DFT results

We ran PBEsol on B2AsP in Pmc21 and found that its max. Γ phonon freq. (computed cell) is 784.0 cm^-1 and its mixing energy relative to BP and BAs in the P63mc structure is 7.674 meV atom⁻¹.
We ran MACE-MPA-0 (machine-learned potential) on Ba₈P₄SO in C2/m, #12 and found that its max. Γ phonon freq. (computed cell) is 296.9 cm^-1.